At the PBE0-D3(BJ) level, the gas-phase reaction InMe2Et → InHMe2 + C2H4 shows a magnitude of the transition state's imaginary frequency of 848 cm-1, a C-H distance in the transition state (breaking bond) of 1.685 Å, a In-C distance in the transition state (breaking bond) of 2.400 Å and a In-H distance in the transition state (forming bond) of 1.876 Å.